amorphous In-Ga oxide (In:Ga = 1:2), Ga atom (bonded to 5 O; 2.31 Å from the defect) at interstitial H (charge +1; as a hydroxyl; nearest metals Ga at 2.3 Å, In at 2.4 Å, In at 2.6 Å, Ga at 2.7 Å and In at 2.9 Å) by LAK on r²SCAN geometries (remark: such values missed their lab check; a learned potential made the glass) → C_Q (e²qQ/h) of ⁷¹Ga -15.3 MHz
amorphous gallium-zinc oxide (5:1 Ga:Zn), Ga atom (bonded to 5 O; 3.87 Å from the defect) at an O vacancy holding two H (charge +2; as one H on metal and a hydroxyl; the missing O was bonded to 3 Ga; nearest metals Ga at 1.8 Å, Ga at 2.0 Å, Ga at 2.2 Å, Ga at 3.1 Å and Zn at 3.6 Å) by LAK on r²SCAN geometries (remark: such values missed their lab check; a learned potential made the glass) → C_Q (e²qQ/h) of ⁷¹Ga 29.7 MHz
a-In–Ga–Zn–O with cation ratio In:Ga:Zn = 1:4:1, Ga atom (bonded to 4 O and 1 H; to 5 O without the defect; 1.78 Å from the defect) at an O vacancy holding two H (charge +2; as one H on metal and a hydroxyl; the missing O was bonded to 1 In, 1 Ga and 1 Zn; nearest metals Ga at 2.1 Å, Zn at 2.2 Å, In at 2.7 Å, Ga at 2.8 Å and Zn at 3.1 Å) by LAK on r²SCAN geometries (remark: such values missed their lab check; a learned potential made the glass) → C_Q (e²qQ/h) of ⁷¹Ga 9.8 MHz